Simulation summary

PBE0 run on CaPdF4 (space group I4/mcm) finished: volume per atom = 13.6 A^3/atom
r2SCAN run on Dy5Hg2Sn (space group I4/mcm) finished: volume per atom = 27.4 A^3/atom